First-principles data

At the SCAN level, a Fe substitutional on Co in magnesium cobalt hydride (Mg2CoH5) (space group #129) (1 in every 8 substituted) shows a net spin magnetic moment per cell of 1 Bohr magnetons and a maximum atom-resolved spin moment of 0.575 Bohr magnetons. According to DFT-r2SCAN, a Ni substitutional on Zn (site 4 of 4) in Zn4Cd3O7 (space group #8) (1 in every 8 substituted) has a net spin magnetic moment per cell of 2.056 Bohr magnetons and a maximum atom-resolved spin moment of 1.648 Bohr magnetons. According to vdW-DF-cx, a neutral vacant N site (2-fold site) in SrN6 (space group #70) (56-atom simulation cell) has a net spin magnetic moment per cell of 1 Bohr magnetons and a maximum atom-resolved spin moment of 0.389 Bohr magnetons. According to rVV10, a neutral vacant H site (site 2 of 3) in CoC6N6H8O2 (space group #12) (46-atom simulation cell) has a net spin magnetic moment per cell of 7 Bohr magnetons and a maximum atom-resolved spin moment of 2.718 Bohr magnetons. At the AM05 level, an In substitutional on Si in magnesium orthosilicate (Mg2SiO4) (space group #164) (1 in every 6 substituted) shows a net spin magnetic moment per cell of 0.992 Bohr magnetons and a maximum atom-resolved spin moment of 0.155 Bohr magnetons. At the DFT-HSE06 level, a neutral vacant As site (site 1 of 4) in Ga7P3As4 (space group #44) (28-atom simulation cell) (remark: doubtful) shows a net spin magnetic moment per cell of 0.000 Bohr magnetons and a maximum atom-resolved spin moment of 0.000 Bohr magnetons. At the SOGGA level, a Cr substitutional on Cu in copper nitride (Cu3N) (space group #221) (1 in every 24 substituted) (remark: doubtful: the moment doesn't fit the electron count, so bands are partly filled on this k-mesh) shows a net spin magnetic moment per cell of 3.758 Bohr magnetons and a maximum atom-resolved spin moment of 3.094 Bohr magnetons. At the DFT-PBEsol level, a Ni substitutional on Cu (site 1 of 2) in SnCu2BeTe4 (space group #82) (1 in every 8 substituted) (remark: doubtful) shows a net spin magnetic moment per cell of 0.185 Bohr magnetons and a maximum atom-resolved spin moment of 0.112 Bohr magnetons. According to optB88-vdW, a neutral Cl vacancy (site 2 of 2) in Mn2Cl2BrI (space group Cm) (24-atom cell) has a net spin magnetic moment per cell of 0.947 Bohr magnetons and a maximum atom-resolved spin moment of 4.579 Bohr magnetons. At the mBJ level, a B substitutional on Si in AlAgSiO4 (space group #82) (1 in every 5 substituted) shows a net spin magnetic moment per cell of 1 Bohr magnetons and a maximum atom-resolved spin moment of 0.161 Bohr magnetons. At the DFT-PBEsol level, a N substitutional on O in Zn2CdMgO4 (space group #82) (1 in every 16 substituted) shows a net spin magnetic moment per cell of 1 Bohr magnetons and a maximum atom-resolved spin moment of 0.443 Bohr magnetons. At the r²SCAN+D3(BJ)-ATM level, a neutral vacant In site in InCuMg2Se4 (space group #8) (32-atom simulation cell) (remark: doubtful: the moment doesn't fit the electron count, so bands are partly filled on this k-mesh) shows a net spin magnetic moment per cell of 1.128 Bohr magnetons and a maximum atom-resolved spin moment of 0.159 Bohr magnetons.